Calculated properties

subsurface interstitial B under the Ru/Si-terminated CsCl-type RuSi(110) surface, 1.4 B atoms/nm², lowest-energy site within 2.15 Å below the surface by rev-vdW-DF2 (remark: a host atom moved far off its site) => height of B relative to the top atomic plane of the clean surface -0.18 Å, closest boron–silicon contact distance 2.02 Å, closest boron–ruthenium contact distance 2.06 Å, Bader charge on B -0.46 e
substitutional B at a top-layer Si site of the Si-terminated CoSi2(111) surface by rev-vdW-DF2 => height of B relative to the top atomic plane of the clean surface -0.66 Å, off-center displacement of B 0.66 Å, closest boron–cobalt contact distance 2.10 Å, closest boron–silicon contact distance 2.31 Å, Bader charge on B -0.32 e, Δr_max (host atoms) 0.10 Å
Ni(100) (FM state) with B on one Ni site 3.4 Å deep by rev-vdW-DF2 => height of B relative to the top atomic plane of the clean surface -3.54 Å, off-center displacement of B 0.43 Å, closest boron–nickel contact distance 2.12 Å, Bader charge on B -0.10 e, change in the slab's magnetic moment -2.2 μB, Δr_max (host atoms) 0.12 Å
B substituting for one Si atom at a depth of 0.6 Å in Si-terminated C54 TiSi2(111), cell edges a₀ < b₀ < c₀ by rev-vdW-DF2 (remark: the clean surface is partly reconstructed) => height of B relative to the top atomic plane of the clean surface -1.13 Å, off-center displacement of B 0.52 Å, closest boron–silicon contact distance 2.06 Å, closest boron–titanium contact distance 2.33 Å, Bader charge on B -1.23 e, Δr_max (host atoms) 0.76 Å